Computed values

Task: estimate the DFT-PBEsol result for a lithium atom occupying a gallium lattice site in ZnGaInO$_4$ (space group #160) (1 in 7).
Answer: M$_{tot}$ per cell 2 μ_B and largest atomic spin magnetic moment 0.220 μ_B